Within PBEsol on HSE06 geometries, an O-site vacancy neighboring a N-on-O substitution in MgO (charge 0, spin 1/2, about C2v symmetry, nucleus: Mg with 5 O at 2.02 to 2.10 Å, 3.12 Å from the atom with the most spin, mean of 2 alike) (remark: the isotropic part lacks core polarization) is found to have an isotropic hyperfine constant a(²⁵Mg) of -13.6 MHz and an axial component b of the ²⁵Mg hyperfine tensor (A_∥ = A_iso + 2b) of -1.31 MHz.